Crystal & Symmetry & System & Theory & Remark & Result \\
\hline
Hf2CN4 & P-3m1 & +3% equibiaxial strain in (0001), other strain components zero & PET-OMat-S+D3(BJ) (machine-learned potential) & - & energy relative to the unstrained cell 25.96 meV/atom; mean in-plane stress, positive in tension 10.53 GPa \\
Nb2AuC & P6_3/mmc & (11-20)-plane biaxial strain: +3% & LDA & - & density of states within about 0.2 eV of the Fermi level 0.547 states/eV per atom \\
W2Cu5Pt7Ni2 & I-42m & - & r2SCAN & - & density of states within about 0.4 eV of the Fermi level 0.685 states/eV per atom \\
GeH3F2NOS & P-1 & under 0.5 GPa & r2SCAN+D3(BJ) & doubtful & electron effective mass 0.80 m_e \\
Mg2TaSe3 & P-3m1 & - & rSCAN & - & density of states within about 0.2 eV of the Fermi level 0.330 states/eV per atom \\
C10H2Cl2O2S2 & P2_1/c & under 4 GPa & HSE06+D3(BJ) & - & calculated band gap 1.1 eV \\
CrRh3 & Pm-3m & - & PBEsol & - & magnetic moment 0.3 μB/atom \\
V2Ni3Pd3 & Fmmm & - & PBEsol & - & longitudinal speed of sound in a polycrystal 5.976 km/s; transverse speed of sound in a polycrystal 3.186 km/s; elastic Debye temperature 455.6 K \\